Simulation summary

Si3CO8 (space group C2)
functional: r2SCAN meta-GGA
electron band mass: 0.52 m₀